r2SCAN meta-GGA run on rhombohedral MgSn(CO₃)₂ (R3̄) finished: net moment = 0.00 μB per atom
r2SCAN meta-GGA run on tetragonal Cu₄NiO₅ (I4/m) finished: net moment = 0.00 μB per atom
r²SCAN+rVV10 run on cubic chromium oxide hydroxide (P2₁3) finished: net moment = 0.75 μB per atom
r2SCAN meta-GGA run on orthorhombic NbBeB₄ (Cmmm) finished: net moment = 0.00 μB per atom
r2SCAN meta-GGA run on Li2RhH6 (Fm-3m) finished: net moment = 0.00 μB per atom
DFT (PBE) run on CeMn2Si2 (I4/mmm) finished: net moment = 0.00 μB per atom
HSEsol run on cubic FrCaBr₃ (Pm3̄m) finished: net moment = 0.00 μB per atom
r2SCAN meta-GGA run on L10 CrPt (P4/mmm) finished: net moment = 0.00 μB per atom
r²SCAN+U run on monoclinic La₂ZnFeO₆ (P2₁/c) finished: net moment = 0.40 μB per atom
r²SCAN+U run on Rb2CoPdF6 (C2/m) finished: net moment = 0.00 μB per atom
r2SCAN meta-GGA run on tetragonal Zr₂Tl (I4/mcm) finished: net moment = 0.00 μB per atom
r²SCAN+rVV10 run on tetragonal MgCdTe₂ (I4̄2d) finished: net moment = 0.00 μB per atom
r²SCAN+rVV10 run on monoclinic Na₆Mg(SO₄)₄ (P2₁/c) finished: net moment = 0.00 μB per atom
r2SCAN meta-GGA run on orthorhombic BaLuCuTe₂S (Cmcm) finished: net moment = 0.00 μB per atom
r2SCAN meta-GGA run on TlPb(NO2)3 (P1) finished: net moment = 0.00 μB per atom
r2SCAN meta-GGA run on tetragonal RaAuH₃ (P4/mbm) finished: net moment = 0.00 μB per atom